Computed values

B2 C4 Ta5 (P-6m2) by r2SCAN → V/N 10.5 Å³ per atom
Cd1 Na1 Rb1 Te2 (Cmc2_1) by r2SCAN+rVV10 → V/N 34.2 Å³ per atom